DFT results

Compound, Symmetry, System, Method, Remark, Result
epsilon-SnAg₃, -, +3% shear strain between [010] and [001], r2SCAN, -, DOS near E_F (about ±0.2 eV) 0.269 states/eV per atom; E_strained − E_unstrained 1.427 meV per atom; shear stress τ 0.790 GPa
CrPSiO, No. 26, -, vdW-DF2, not the ground state; doubtful: it includes the strain energy of another functional's geometry, ΔE_f -0.8 eV per atom
Pd₂Y₂O₅, No. 84, on the lattice of Y2Co2O5, PBEsol, -, mean nearest-neighbour distance 2.034 Å; average nearest-neighbor distance at the 4-coordinate Pd site 1.971 Å
BaClI, No. 12, -, optB88-vdW, -, volume per atom 40 A^3/atom
Zn₄Hg₂SeTe₅, No. 156, -, Stillinger-Weber (force field), -, C44 18.07 GPa; Hill-averaged Poisson ratio 0.337; polycrystalline longitudinal sound velocity 3.362 km s⁻¹; polycrystalline transverse sound velocity 1.667 km s⁻¹; Debye characteristic temperature from elastic data 181.3 K
Sn₃PdRh₂La₂, No. 38, +2% biaxial strain in the (001) plane, SevenNet-l3i5 (machine-learned potential), -, volume per atom 24 A^3/atom
SnIn₂, No. 225, -, vdW-DF-cx, "doubtful: differences from other cells or methods may come from unequal k-meshes, smearings or other settings; without LO-TO splitting", highest-frequency Γ mode without LO–TO splitting 112 1/cm
MgHf₄C₂As, No. 187, +0.8% uniaxial strain along [0001], TASK, -, theoretical VBM–CBM gap 0.0 eV